GdNa3I6 in C2 by r2SCAN+rVV10 → formation energy -1.51 eV/atom
MnMgF4 in Cmc21 by GGA-PBE → formation energy -2.83 eV/atom
Na3PO4 in P-43m by r²SCAN → formation energy -2.29 eV/atom; vs experimental value: Na3PO4 (P-421c): formation enthalpy = -2.49 eV/atom (298 K)
Cr2CaO4 in Fd-3m by r2SCAN+rVV10 → formation energy -2.70 eV/atom; vs experimental value: Cr2CaO4 (phase not stated): formation enthalpy = -1830 kJ/mol (298 K)
DyPt4Pb in F-43m by r²SCAN → formation energy -0.76 eV/atom
Mn3Ca4O8 in F222 by r2SCAN+U → formation energy -2.61 eV/atom
Cs2GeCl6 in Fm-3m by HSEsol → formation energy -1.56 eV/atom; vs experimental value: formation enthalpy = -1451 kJ/mol, or -1.671 eV/atom (single crystal, 298 K)
Zr4Sm2Sr3F28 in Cm by PBE0 → formation energy -4.07 eV/atom